Q: What does HSE06 give for Hg₂SiS₄(101) in I4̄2m, No. 121 (d_slab = 5.0 Å)?
A: The mean nearest-neighbour distance is 2.198 angstrom, the film thickness measured between the outermost atomic centers is 3.448 angstrom and the separation of the closest pair of atoms is 2.109 angstrom.

Task: estimate the PET-OMat-S (machine-learned potential) result for Ti₂Rh₆B in Fm3̄m, No. 225.
Answer: formation enthalpy -0.69 eV/atom

Q: What does r2SCAN give for a neutral Ge interstitial in Mn2CrGeS6 in R3 (30-atom cell, from the pure elements) (remark: doubtful)?
A: The defect formation enthalpy ΔH_f is 0.55 eV.

Q: What does r2SCAN give for SrCuSeF in P4/nmm, No. 129?
A: The formation enthalpy is -2.27 eV/atom.

Task: estimate the r²SCAN+D4+SOC result for BaCuSF(100) in P4/nmm, No. 129 (d_slab = 12.1 Å).
Answer: electron affinity 1.53 eV

Q: What does r²SCAN+SOC give for neutral interstitial N in MgIn₅Se₈ in I4̄m2, No. 119 (supercell of 28 atoms)?
A: The DOS near E_F (about ±0.4 eV) is 0.135 states/eV per atom.

Q: What does r2SCAN give for Ti₂VSi₃(010) in Amm2, No. 38 (d_slab = 5.6 Å)?
A: The γ_surf is 2.17 J/m2.

Q: What does WC give for Mn₂Pd₆Ag(100) in C2/m, No. 12 (d_slab = 8.2 Å) (remark: not the ground state)?
A: The DOS near E_F (about ±0.2 eV) is 0.744 states/eV per atom, the spin polarisation near the Fermi level is -3.19 % and the maximum site-projected spin moment is 4.287 μ_B.

Task: estimate the PET-OMat-S+D3(BJ) (machine-learned potential) result for CaLaAgTe₃ in P2₁/m, No. 11.
Answer: formation enthalpy -1.25 eV/atom

Q: What does r2SCAN give for a neutral Al vacancy in TaPd₅Al in P4/mmm, No. 123 (supercell of 28 atoms)?
A: The DOS near E_F (about ±0.4 eV) is 0.200 states/eV per atom.

Task: estimate the r²SCAN+D3(BJ)-ATM+SOC result for a substitutional Y impurity at the Sr site in orthorhombic SrSnO₃ in Pnma, No. 62 (1-in-8 replacement).
Answer: ΔE_sub -0.25 eV

Task: estimate the TM result for the (010) surface of SrLaAuSTe2 in Cmcm (14.4 Å film).
Answer: electron affinity 2.88 eV

Q: What does PBEsol give for a neutral Ru-on-Ta antisite defect (14-fold site) in Ta₃WRu₂ in P4/mmm, No. 123 (24-atom host supercell, chemical potentials taken from the elemental phases)?
A: The defect formation enthalpy ΔH_f is 1.25 eV.

Q: What does r2SCAN give for a substitutional P impurity at the O site (site 1 of 3) in SnGe₃O₈ in Cmmm, No. 65 (1-in-16 replacement)?
A: The lattice parameter a is 6.349 angstrom, the b lattice parameter is 6.711 angstrom, the cell length c is 6.086 angstrom, the mean dopant–neighbour distance over the 3 closest atoms is 2.103 angstrom and the volume change per atom is 7.728 %.

Task: estimate the PET-OMat-S+D3(BJ) (machine-learned potential) result for a substitutional As impurity at the Si site in SrSi₂ in P4₃32, No. 212 (1-in-16 replacement).
Answer: ΔE_sub -0.11 eV

Q: What does HSE06 give for CaMgS₂(001) in Cmcm, No. 63 (d_slab = 13.7 Å)?
A: The calculated bandgap is 4.11 eV.

Q: What does HSE12s give for the (11-20) surface of RbBrF2 in R-3m (4.6 Å film)?
A: The calculated smallest valence-to-conduction band gap at the same k-point is 5.431 eV.

Q: What does HSE06 give for a neutral S vacancy (next to 1 In and 2 Sc) in a sheet of ScInS₃ (supercell of 20 atoms) (remark: doubtful)?
A: The ionization potential is 6.61 eV.

Q: What does SCAN+rVV10 give for TeSeF in P1̄, No. 2?
A: The atomic volume is 21.8 Å3/atom.

Q: What does r²SCAN+rVV10 give for Au₅Cu in P6̄2m, No. 189?
A: The DOS near E_F (about ±0.4 eV) is 0.314 states/eV per atom.

Q: What does r2SCAN give for Ni₂ZrGe₂(100) in I4/mmm, No. 139 (d_slab = 3.8 Å)?
A: The γ_surf is 1.76 J/m2.

Task: estimate the r2SCAN result for a neutral O vacancy (next to 2 Ta) in Pb₂FeTaO₆ in Amm2, No. 38 (supercell of 30 atoms) (remark: not the ground state).
Answer: calculated ε(lowest unoccupied) − ε(highest occupied) 0.162 eV

Q: What does r2SCAN give for Ag₂ZnAsSe₂S₂ in C2, No. 5?
A: The atomic volume is 23.8 Å3/atom.

Task: estimate the rev-vdW-DF2 result for LaPdCuSn₂(100) in P4/nmm, No. 129 (d_slab = 6.7 Å).
Answer: work function φ 4.06 eV

Q: What does LDA give for Fe₂Pd₆Ag(001) in C2/m, No. 12 (d_slab = 7.6 Å)?
A: The net magnetization is 0.96 μB per atom.

Task: estimate the PBEsol result for Si substituting for Ga (5-fold site) in ScPdGa4 in P21/m (1 in 16).
Answer: DOS near E_F (about ±0.4 eV) 0.315 states/eV per atom

Task: estimate the vdW-DF-cx result for Mn₂Cr₃FeO₈ in R3̄m, No. 166.
Answer: calculated ε(lowest unoccupied) − ε(highest occupied) 0.121 eV

Q: What does HSE12s give for Ir₈Mg₅CdSi₂ in Amm2, No. 38?
A: The calculated bandgap is 0.00 eV.

Q: What does PBEsol give for BaCuGa₂(001) in Cmcm, No. 63 (d_slab = 10.6 Å)?
A: The mean nearest-neighbour distance is 2.669 angstrom, the film thickness measured between the outermost atomic centers is 9.372 angstrom and the separation of the closest pair of atoms is 2.391 angstrom.

Task: estimate the HSE06 result for a (100) film of Mn3Ga2Al2 (about 8 Å thick (on the ordered crystal's own axes), with Sn for the outermost Al).
Answer: calculated bandgap 0.00 eV

Task: estimate the r2SCAN result for CdMgZn3O5 in P1.
Answer: mean Mg–neighbor distance (4 nearest neighbors) 1.964 angstrom

Task: estimate the r²SCAN+D3(BJ)-ATM result for MgLa2PtO6 in P21/c (remark: doubtful).
Answer: effective mass of electrons 1.76 m₀